Calculated properties

## SiCl3F* on tetragonal MoSi2(110) (Mo/Si termination)
RPBE//rev-vdW-DF2 results
remark: the same calculation in rev-vdW-DF2 missed its lab check on binding energies
harmonic-oscillator adsorption free energy at 10 Pa, 200 °C: 0.86 eV
harmonic-oscillator adsorption free energy at 10 Pa, 300 °C: 1.11 eV
harmonic-oscillator adsorption free energy at 10 Pa, 400 °C: 1.36 eV

## Cl on O's site in amorphous Ga-Zn oxide (Ga:Zn = 5:1), at an O site originally bonded to Ga at 1.87 Å, Ga at 1.93 Å, Ga at 1.95 Å, Fermi level at the conduction band minimum, against ½Cl2 and ½O2
DFT (r2SCAN) results
remark: a learned potential made the glass; not checked against measurements; one site in one model; includes a lasting rearrangement of the glass
defect formation energy, q = +1: 2.90 eV
defect formation energy, q = -1: 3.40 eV

## α-cristobalite SiO2(101) slab with 4.9 single Si–OH groups per square nanometer of surface, reaction O-H* + Si2Cl6 → O-SiCl3* + SiHCl3 (first ligand exchange; SiCl3 = trichlorosilyl), computational cell spanning 1.63 nm^2
rev-vdW-DF2//r²SCAN+rVV10 results
remark: r2SCAN+rVV10 missed its lab check on barriers; a higher saddle may lie on the way
energy barrier relative to the adsorbed reactants: 1.47 eV
transition state energy E_TS referenced to the non-interacting reactants: 0.93 eV
E(TS) − E(adsorbed products): 2.39 eV
effective activation barrier E_eff (maximum height of any state above any preceding state, desorption included): 1.47 eV

## P + Ar system (two neutral atoms in free space), spin-polarized (unrestricted), lowest state found
scalar-relativistic MP2 results
remark: unlike r2SCAN's
net number of unpaired electrons at 0.15 Å: 1
net number of unpaired electrons at 0.9 Å: 1
net number of unpaired electrons at 2.2 Å: 3

## SiHCl3* on Co(0001)
detailed balance with unit sticking on r²SCAN+rVV10//rev-vdW-DF2 results
remark: the same calculation in rev-vdW-DF2 missed its lab check on binding energies; some starts fell apart, so it may be short-lived
log10 k_des(200 °C) in s⁻¹: 10.9
log10 k_des(300 °C) in s⁻¹: 11.7
log10 k_des(400 °C) in s⁻¹: 12.2

## a 3-atom W cluster on Si(100)-(2×1), with one H on each dimer atom, lowest form found, including any reaction with the surface
rev-vdW-DF2 results
remark: the same calculation in r2SCAN+rVV10 missed its lab check; an atom lies within the surface; includes the cost of raising sunken adatoms to the surface; it reacts with the surface, and a lower structure may well be missing
per-atom dissociation energy of the supported cluster into isolated adatoms: 1.77 eV

## nitrogen substituting for oxygen in amorphous indium gallium oxide with In:Ga = 1:2, n-type limit (E_F at the CBM), chemical potentials set by ½N2 and ½O2, original first shell of the O site: Ga at 1.82 Å, In at 2.10 and 2.21 Å
hybrid DFT (HSE06) results
remark: a learned potential made the glass; not checked against measurements, and a related check on crystals missed; one site in one model
defect formation energy, q = +1: 6.10 eV
defect formation energy, q = -1: 3.68 eV

## TiSi2 [#70], O_i diffusion, a < b < c
DFT (r2SCAN) results
remark: not checked against measurements; reaching this path from the most stable site may cost more
diffusion barrier in the (010) plane without zero-point correction: 0.54 eV
E_m in the (010) plane (incl. ZPE): 0.52 eV

## gas-phase electron-impact dissociative ionization e + Rh(CO)(NH3) → Rh(CO)⁺ + NH3 + 2e
r²SCAN-D4//ωB97X-D3(BJ) results
remark: not checked against measurements
thermochemical onset at 0 K: 9.37 eV

## reaction acac* → CH3C(O)CHC(CH2)O* + H* on Ni/Si-terminated NiSi(010) (axes b < a < c), acac: acetylacetonate
RPBE//rev-vdW-DF2 results
reaction barrier measured from the adsorbed reactant: 1.28 eV

## AlHCl* → AlH* + Cl* on Ni(111)
optB88-vdW//rev-vdW-DF2 results
remark: the same calculation in rev-vdW-DF2 missed its lab check
reaction barrier measured from the adsorbed reactant: 0.11 eV

## bare amorphous HfO2 surface, etch step Cl2(g) → Cl (on 1 Hf and 1 O) + Cl (on 1 Hf) (Cl2 breaking its Cl-Cl bond), in-plane supercell area: 1.19 nm2
HSE06-D3(BJ)//r²SCAN+rVV10 results
remark: not checked against measurements; one patch of a glass that a learned potential made
activation barrier relative to the adsorbed state: 0.08 eV
apparent activation barrier relative to the separated reactants: -0.66 eV
reverse reaction barrier: 0.88 eV